Computed values

rev-vdW-DF2 gives out-diffusion of hydrogen at the (100) face of molybdenum (H coverage 15.1 atoms/nm² (12 per cell), most weakly bound atom moving from its most stable subsurface site (depth ≤ 2.15 Å) to its most stable surface site, the rest staying adsorbed) (remark: not checked against measurements) an effective barrier for the overall process, ZPE not included of 0.16 eV, a ZPE correction to the activation energy of -0.04 eV and a rate prefactor ν at 300 °C of 1.1e+13 s⁻¹. RPBE on rescaled rev-vdW-DF2 geometries gives in-diffusion of F at Ni-terminated δ-Ni2Si(100) (cell axes with b < a < c, weakest-bound atom of 9.6 F/nm² adsorbed (5 per cell), the other adatoms kept on the surface, from the most stable surface site into the most stable site within the top 2.15 Å) (remark: not checked against measurements; the layer reconstructs the surface, and other reconstructions may be lower; metastable, as a structure with another adatom moved lies lower; the saddle leads to a state with another adatom moved) an effective barrier for the overall process, ZPE not included of 2.78 eV. rev-vdW-DF2//r2SCAN+rVV10 gives the reaction O-H* + Ta(NtBu)(NEt2)3 → O-Ta(NtBu)(NEt2)2* + HNEt2 (first ligand exchange) on amorphous HfO2 surface with an OH density of 6.7 nm⁻² (1.19 nm² simulation cell) (remark: r2SCAN+rVV10 missed its lab check on barriers; a barrierless path may exist; one patch of a glass that a learned potential made; other bonds change too) an overall energy barrier including desorption (largest rise from any state to a later one) of 0.53 eV. rev-vdW-DF2//r2SCAN+rVV10 gives the etch step (*F)2(*O)(*OH)2AlF → the surface without it + AlF3(g) (AlF3 leaving; once the site has reacted with 3 HF) on bare (1-102) surface of α-Al2O3 (lateral cell size: 1.22 nm²) (remark: not checked against measurements; it's only for a move to another site; other bonds change too; the saddle may be that of another motion) an overall energy barrier (largest increase from any state to a subsequent one, including desorption) of 3.81 eV. rev-vdW-DF2//r2SCAN+rVV10 gives the reaction O-AlMeCl* + OH → O-AlCl(CH2)* + H2O (hydrogen abstraction by a radical; following O-H* + AlMe2Cl → O-AlMeCl* + CH4; the grafted Al is bonded to one O and one OH of the surface) on α-cristobalite SiO2(101) with 4.9 single silanols per nm² (1.63 nm² cell) (remark: not checked against measurements; no saddle was found) an overall energy barrier including desorption (largest rise from any state to a subsequent one) of 0.36 eV. HSE06-D3(BJ)//r2SCAN+rVV10 predicts that the etch step *Zn + *SH + HF(g) + HF(g) → *Zn-F + HF(g) + H2S(g) (HF turning SH into H2S, with a second HF as the proton's relay) on zinc-blende ZnS(110), with one H2S for each top Zn, a third of them split into SH and H (1.22 nm² cell) (remark: not checked against measurements; a better way to the gas may need less; a lower path may exist; other bonds change too; the products lie above the transition state; the reference surface relaxed to a lower form; the saddle covers only part of the step) has an overall barrier including desorption (largest rise from any state to a later one) of 2.12 eV. r2SCAN+rVV10 gives the ligand transfer F* + AlCl3 → Cl* + AlFCl2, which hands Cl to a top Hf atom (originally bonded to 6 F) on HfF4(100) (1.52 nm² cell) (remark: this method missed its lab check on barriers; a more strongly bound state lies off this path) an overall barrier including desorption (largest rise from any state to a later one) of 2.04 eV. rev-vdW-DF2//r2SCAN+rVV10 predicts that the ligand transfer F* + Al(C2H5)3 → C2H5* + AlF(C2H5)2, which hands C2H5 to a top Zr atom (originally bonded to 6 F) on (100)-oriented β-ZrF4 surface (in-plane supercell area: 1.54 nm2) (remark: r2SCAN+rVV10 missed its lab check on barriers; a higher saddle may lie on the way; a lower path may exist; the product has a lower form) has an overall barrier including desorption (largest rise from any state to a later one) of 2.05 eV. rev-vdW-DF2//r2SCAN+rVV10 gives the ligand transfer F* + Ga(CH3)3 → CH3* + GaF(CH3)2, which hands CH3 to a top La atom (originally bonded to 9 F) on LaF3(0001) (in-plane supercell area: 1.33 nm2) (remark: r2SCAN+rVV10 missed its lab check on barriers; a higher saddle may lie on the way; a lower path may exist; the ligand ends on another atom) an overall barrier including desorption (largest rise from any state to a later one) of 2.38 eV. RPBE//r2SCAN+rVV10 gives the ligand transfer F* + AlCl(CH3)2 → Cl* + AlF(CH3)2, which hands Cl to a top Al atom (originally bonded to 5 F; already with 1 Cl in place of as many F) on α-AlF3(01-12) at its fivefold site (1.92 nm² cell) (remark: r2SCAN+rVV10 missed its lab check on barriers; a lower path may exist; a more strongly bound state lies off this path; other bonds change too; the ligand ends on another atom; the products lie above the transition state; the saddle covers only part of the step; the saddle may be that of another motion) an overall barrier including desorption (largest rise from any state to a later one) of 0.89 eV.